Simulation summary

At the r2SCAN meta-GGA level, GaScZnZr in F4̄3m shows a CIELAB lightness L* of 78, an a* of 5, a CIELAB b* of 3 and a chroma (C*_ab) of 6. According to r2SCAN meta-GGA, FeRu₃V₄ in Pmmm has a density of states at the Fermi level of 0.98 per eV per atom. According to r2SCAN+rVV10, CuSbSe₃Sn in P2₁/m has an electron band mass of 0.26 m₀. According to r2SCAN meta-GGA, LaMg₄ in Immm has a ħω_p of 4.20 eV, a Fermi velocity v_F (rms) of 5.32 ×10⁵ m/s, a bulk resistivity × electron mean free path of 15.6 ×10⁻¹⁶ Ω m², a lowest free-carrier plasma energy of 3.42 eV, a Drude plasma energy (maximum over directions) of 5.42 eV and a resistivity–mean free path product along the best axis of 9.82 ×10⁻¹⁶ Ω m². According to r2SCAN meta-GGA, Ge₄PdRh₃Sr₂ in P4̄m2 has a hyperbolic bandwidth of 0.00 eV and a ⟨ε_2^inter⟩ (800–2500 nm) of 44. At the r2SCAN meta-GGA level, CrMoPt₆ in P4/mmm shows a DOS(E_F) (with SOC) of 0.74 per eV per atom. According to r2SCAN meta-GGA, Na2Cu2TiSe4 in C2/m has a formation energy from the elements of -0.96 eV per atom. At the HSE06 hybrid DFT level, O₄ScU in P2₁/c shows a theoretical band gap of 3.60 eV. At the r2SCAN+rVV10 shifted to the HSE06 gap level, IPrTe in Pmmn shows a refractive index for 589 nm light polarised parallel to the a-axis of 2.70, a refractive index at 589 nm for light polarized along b of 2.89 and a n (E ∥ c, λ = 589 nm) of 2.81. According to r2SCAN meta-GGA, TaAu3 in Pmmn has a real part of the dielectric function at 633 nm of 2.8 and an imaginary part of the relative permittivity at 633 nm of 21. According to r2SCAN meta-GGA, Dy₃Ga₂Ni₆ in Im3̄m has a dysprosium 5d occupation number per atom of 2.3, an occupied Dy 5d band center relative to the Fermi level of -2.51 eV, a nickel 3d occupation number per atom of 8.9, an occupied Ni 3d band center relative to the Fermi level of -2.03 eV, a gallium 4s occupation number per atom of 1.2 and an occupied Ga 4s band center relative to the Fermi level of -7.37 eV. At the r2SCAN meta-GGA level, Au₇BiIn₂ in Cmmm shows a density of states at the Fermi level of 0.33 per eV per atom. At the r2SCAN meta-GGA level, CaPdZn3 in Cmcm shows a mean atomic volume of 18.6 Å3/atom. According to r2SCAN meta-GGA, Ac2CoSi3 in Fmmm has a mean Bader effective charge Q_B of Ac of 1.61 e, a mean Bader effective charge Q_B of Co of -0.64 e and a mean Bader effective charge Q_B of Si of -0.86 e. At the r2SCAN meta-GGA level, CaGa₂Zn₁₀ in Fmmm shows a formation energy from the elements of -0.12 eV per atom. According to r2SCAN meta-GGA, Mg₂S₂SeZn in Cmc2₁ has a Pugh's ductility index (B/G) of 2.68, a longitudinal speed of sound of 5.42 km/s, a S-wave velocity V_S of 2.70 km/s, a mean acoustic wave velocity of 3.03 km/s, a Debye temperature (Θ_D) of 319 K and a κ_min of 0.75 W/mK. At the r2SCAN meta-GGA level, CuLa₃Sn₂ in Pnma shows a magnetisation μ_0M of 0.12 T and a spin polarization at the Fermi level of 67 %. At the r2SCAN meta-GGA level, Al₆CoSr in P4/mmm shows a ρλ product along the least favorable axis of 22.8 ×10⁻¹⁶ Ω m². At the r2SCAN meta-GGA level, Cu₂Ge₂MgY in P3̄m1 shows a CIELAB lightness L* of 72, an a* of 3, a CIELAB b* of 0.00 and a chroma (C*_ab) of 3. At the r2SCAN meta-GGA level, BiMg₄ in I4/m shows a ρλ product along the least favorable axis of 14.5 ×10⁻¹⁶ Ω m². At the r2SCAN meta-GGA level, Co₃CrGa₂V₂ in Pn3̄m shows a CIELAB lightness L* of 83, an a* of -4, a CIELAB b* of -3 and a chroma (C*_ab) of 4. According to r2SCAN meta-GGA, Ca₂GaRh₂Zn₃ in Cm has an imaginary part of the dielectric constant due to interband transitions at 0.5 eV of 67, an imaginary part of the dielectric constant due to interband transitions at 0.75 eV of 55, an imaginary part of the dielectric constant due to interband transitions at 1 eV of 43, an imaginary part of the dielectric constant due to interband transitions at 1.25 eV of 33, an imaginary part of the dielectric constant due to interband transitions at 1.5 eV of 25 and an imaginary part of the dielectric constant due to interband transitions at 2 eV of 17. According to r2SCAN meta-GGA, SnSr₂Zn₂ in C2/m has an elastic constant C11 of 65.9 GPa, an elastic constant C12 of 27.6 GPa, an elastic constant C13 of 15.8 GPa, an elastic constant C22 of 67.8 GPa, an elastic constant C23 of 21.0 GPa and an elastic constant C33 of 61.7 GPa. According to HSE06 hybrid DFT, Cr2V4Se9 in C2/c has a theoretical band gap of 0.00 eV. According to r2SCAN+rVV10, C4H12ORe in C2/c has an electric field gradient V_zz at Re of 58.3 ×10²¹ V/m², a η_Q(Re) of 0.00, an abs(C_Q) for Re of 2735 MHz, a maximum rhenium nuclear quadrupole resonance (NQR) frequency of 821 MHz, an electric field gradient V_zz at O of 0.85 ×10²¹ V/m² and a η_Q(O) of 0.04. According to r2SCAN meta-GGA, Al₃MgY₆ in P2₁/m has a mean Bader atomic volume of yttrium of 21.0 Å3, a mean Bader atomic volume of magnesium of 28.9 Å3 and a mean Bader atomic volume of aluminum of 35.3 Å3. At the r2SCAN+rVV10 level, C₈H₅BrO₄ in P1̄ shows a first-order pressure coefficient of the electronic gap of -195 meV/GPa, a theoretical V(dE_g/dV) of 2.70 eV, a theoretical logarithmic volume derivative of the minimum direct bandgap of 1.52 eV and a B of 13.8 GPa. At the r2SCAN meta-GGA level, Ca₈Ga₂Si in C2/m shows an elastic constant C44 of 28.2 GPa, an elastic constant C55 of 10.8 GPa, an elastic constant C66 of 27.0 GPa, an elastic constant C15 of -8.6 GPa, an elastic constant C25 of 0.9 GPa and an elastic constant C35 of -2.3 GPa. According to HSE06 hybrid DFT, spinel ZnCr2S4 in Fd-3m has a theoretical band gap of 1.68 eV. At the r2SCAN+rVV10 level, Bi₄Ca₂Sr₃ in P2₁/c shows a mean Bader effective charge Q_B of Sr of 1.37 e, a mean Bader effective charge Q_B of Ca of 1.37 e and a mean Bader effective charge Q_B of Bi of -1.71 e. According to r2SCAN meta-GGA, Ag₂Au₃Pd in P2₁/m has a R(450 nm) of 51 %, a R(550 nm) of 59 %, a R(633 nm) of 65 % and a R(650 nm) of 66 %. According to r2SCAN meta-GGA, BaPd₂SbSn in P2₁/m has a density of 8.05 g/cm3.